Computed values

At the HSE06 level, an yttrium substitutional on silicon (Y$_{\mathrm{Si}}$) in β-Si$_{3}$N$_{4}$ (space group #176) (charge 0, spin 1/2, about Cs symmetry, nucleus: Si with 4 N at 1.73 to 1.75 Å, 3.32 Å from the atom with the most spin, mean of 4 alike) (remark: the isotropic part lacks core polarization) shows a ²⁹Si Fermi contact term of 4.25 MHz and an anisotropic ²⁹Si hyperfine constant b (A∥ = a + 2b) of -0.51 MHz. At the r²SCAN on HSE06 geometries level, substitutional scandium (Sc$_{\mathrm{Si}}$) in c-Si (charge 0, spin 1/2, about Cs symmetry, nucleus: Si with 4 Si at 2.32 to 2.36 Å, 2.32 Å from the atom with the most spin, mean of 2 alike) (remark: sensitive to the k-mesh; rough, as it's sensitive to the k-mesh; the isotropic part lacks core polarization) shows a ²⁹Si Fermi contact term of 0.10 MHz and an anisotropic ²⁹Si hyperfine constant b (A∥ = a + 2b) of -2.74 MHz. At the DD-PBE0 on HSE06 geometries level, the oxygen–oxygen complex (O$_{\mathrm{i}}$–O$_{\mathrm{i}}$) in 4H-SiC (space group #186) (4H polytype, charge +1, spin 1/2, about Cs symmetry, nucleus: Si with 1 O at 1.71 Å and 3 C at 1.84 to 1.86 Å, 2.53 Å from the atom with the most spin) (remark: this charge is never the stable one; the isotropic part lacks core polarization) shows a ²⁹Si Fermi contact term of -31.5 MHz and an anisotropic ²⁹Si hyperfine constant b (A∥ = a + 2b) of -0.90 MHz. At the DD-PBE0 on HSE06 geometries level, a tin substitutional on silicon (Sn$_{\mathrm{Si}}$) in α-quartz SiO$_{2}$ (charge -1, spin 1/2, about C1 symmetry, nucleus: Si with 4 O at 1.57 to 1.63 Å, 3.37 Å from the atom with the most spin) (remark: a lower, rearranged state exists; the isotropic part lacks core polarization) shows a ²⁹Si Fermi contact term of -13.6 MHz and an anisotropic ²⁹Si hyperfine constant b (A∥ = a + 2b) of -0.80 MHz. At the DD-PBE0 on HSE06 geometries level, a hafnium vacancy (V$_{\mathrm{Hf}}$) in hafnon (HfSiO$_{4}$) (charge +2, spin 1, about C2 symmetry, nucleus: Si with 4 O at 1.57 to 1.72 Å, 3.37 Å from the atom with the most spin, mean of 2 alike) (remark: the state is in doubt; the isotropic part lacks core polarization) shows a ²⁹Si Fermi contact term of 0.32 MHz and an anisotropic ²⁹Si hyperfine constant b (A∥ = a + 2b) of -0.21 MHz.